α-cristobalite SiO2(101) with 4.9 single silanols per nm², band of the umbrella of CH3 bonded to Si (2 modes per cell) at the reacting site after the step O-H* + SiMe3(OMe) → O-SiMe2(OMe)* + CH4, 1.6 nm² cell; PBEsol (remark: such values missed their lab check in r2SCAN+rVV10; the product may have lower forms); intensity-weighted mean harmonic frequency: 1223 1/cm